## Fm-3m Au(110) on C2/c YNbO4(22-1), fit 2
r2SCAN+rVV10 with HSE06 band edges results
remark: this method failed a lab check: a barrier's change between two metals on one substrate
electron barrier: 1.82 eV
hole barrier: 3.36 eV

## RbYS2(10-14) contacted by NbPd3(101)
r2SCAN+rVV10 with HSE06 band edges results
remark: this method failed a lab check: a barrier's change between two metals on one substrate
electron barrier: 0.371 eV
hole barrier: 2.85 eV

## interface between W and Ga2AsSb(110)
r2SCAN with HSE06 band edges results
remark: this method failed a lab check: a barrier's change between two contacts on one III–V crystal; this method failed a lab check: a barrier's change between two nitrides or other such compounds on Si or Ge
electron barrier: 0.242 eV
hole barrier: 0.169 eV

## Au2O3(110) contacted by Al(110)
r2SCAN+rVV10 with HSE06 band edges results
remark: this method failed a lab check: a barrier's change between two metals on one substrate
electron barrier: 0.873 eV
hole barrier: 1.63 eV

## interface between Dy and CdTe(001)
r2SCAN with HSE06 band edges results
remark: this method failed a lab check: a barrier's change between two contacts on one III–V crystal; this method failed a lab check: a barrier's change between two nitrides or other such compounds on Si or Ge; 4f levels left out
electron barrier: -0.149 eV
hole barrier: 1.39 eV

## Ca4P2O(001) contacted by Ca(100)
r2SCAN+rVV10 with HSE06 band edges results
remark: this method failed a lab check: a barrier's change between two metals on one substrate
electron barrier: 0.00693 eV
hole barrier: 2.03 eV

## interface between TiN and InGaAs2(110)
r2SCAN with HSE06 band edges results
remark: this method failed a lab check: a barrier's change between two contacts on one III–V crystal; this method failed a lab check: a barrier's change between two nitrides or other such compounds on Si or Ge
electron barrier: -0.226 eV
hole barrier: 0.745 eV

## Si(100) contacted by FePt(001)
r2SCAN+rVV10 with HSE06 band edges results
remark: this method failed a lab check: a barrier's change between two metals on one substrate
electron barrier: 0.564 eV
hole barrier: 0.552 eV

## BaMgF4(010) contacted by TiN(100)
r2SCAN+rVV10 with HSE06 band edges results
remark: this method failed a lab check: a barrier's change between two metals on one substrate
electron barrier: 1.35 eV
hole barrier: 8.11 eV

## CaF2(110) contacted by Ta2N(10-10)
r2SCAN+rVV10 with HSE06 band edges results
remark: this method failed a lab check: a barrier's change between two metals on one substrate
electron barrier: 2.71 eV
hole barrier: 6.79 eV

## Sr3GaN3(0001) contacted by NiSi2(111)
r2SCAN+rVV10 with HSE06 band edges results
remark: this method failed a lab check: a barrier's change between two metals on one substrate
electron barrier: -0.639 eV
hole barrier: 2.06 eV

## hexagonal CdS(0001)A contacted by Cr(111)
r2SCAN+rVV10 with HSE06 band edges results
remark: this method failed a lab check: a barrier's change between two metals on one substrate
electron barrier: -0.243 eV
hole barrier: 2.43 eV

## Au2O3(010) contacted by hexagonal C(0001), lattice match 2
r2SCAN+rVV10 with HSE06 band edges results
remark: this method failed a lab check: a barrier's change between two metals on one substrate
electron barrier: 1.24 eV
hole barrier: 1.26 eV

## Pd(001) on top of bismite-type Bi2O3(−101)
r2SCAN+rVV10 with HSE06 band edges results
electron barrier: 1.84 eV

## Sc4C3(110) contacted by Ag(110)
r2SCAN+rVV10 with HSE06 band edges results
remark: this method failed a lab check: a barrier's change between two metals on one substrate
electron barrier: 1.09 eV
hole barrier: -0.125 eV

## GaAs(110) contacted by SrTl(110)
r2SCAN+rVV10 with HSE06 band edges results
remark: this method failed a lab check: a barrier's change between two metals on one substrate
electron barrier: 0.708 eV
hole barrier: 0.598 eV

## ZnGeAs2(101) contacted by PtCoO2(01-12)
r2SCAN+rVV10 with HSE06 band edges results
remark: this method failed a lab check: a barrier's change between two metals on one substrate
electron barrier: 0.721 eV
hole barrier: 0.300 eV

## interface between Cd and In2AsP(110)
r2SCAN with HSE06 band edges results
remark: this method failed a lab check: a barrier's change between two contacts on one III–V crystal; this method failed a lab check: a barrier's change between two nitrides or other such compounds on Si or Ge
electron barrier: 0.103 eV
hole barrier: 0.648 eV

## Sn2S3(101) contacted by Ir(110)
r2SCAN+rVV10 with HSE06 band edges results
remark: this method failed a lab check: a barrier's change between two metals on one substrate
electron barrier: 0.444 eV
hole barrier: 0.780 eV

## Immm V3B4(001) on R-3m NaYS2(0001)
r2SCAN+rVV10 with HSE06 band edges results
remark: this method failed a lab check: a barrier's change between two metals on one substrate
electron barrier: 0.572 eV
hole barrier: 2.61 eV

## interface between Ga and AlGaSb2(001)
r2SCAN with HSE06 band edges results
remark: this method failed a lab check: a barrier's change between two contacts on one III–V crystal; this method failed a lab check: a barrier's change between two nitrides or other such compounds on Si or Ge
electron barrier: 0.621 eV
hole barrier: 0.227 eV

## TaN on BAs(001)
r2SCAN with HSE06 band edges results
remark: this method failed a lab check: a barrier's change between two contacts on one III–V crystal; this method failed a lab check: a barrier's change between two nitrides or other such compounds on Si or Ge
electron barrier: 1.24 eV
hole barrier: 0.525 eV

## Sr4P2O(101) contacted by YCu5(10-10)
r2SCAN+rVV10 with HSE06 band edges results
remark: this method failed a lab check: a barrier's change between two metals on one substrate
electron barrier: 0.650 eV
hole barrier: 1.26 eV

## Ag(001) on top of SiO2(0001) (quartz type)
r2SCAN+rVV10 with HSE06 band edges results
electron barrier: 1.83 eV
experiment: Ag on SiO2 (amorphous): Schottky barrier for electrons = 4.1 eV (film, MOS capacitance-voltage)